Calculated properties

- V_O–N complex near the a-HfO2/a-In3GaZn2O8 interface, 6.4 angstroms inside the In3GaZn2O8 (amorphous) from interface 1: HSE (remark: one site in one model; shallow levels aren't counted; the defect moves or rebonds away from this site; includes a wider rearrangement of the stack; a more oxidized form may be more stable; its depth differs with its charge) stable charge state q at EF = EV (amorphous In3GaZn2O8) 5 e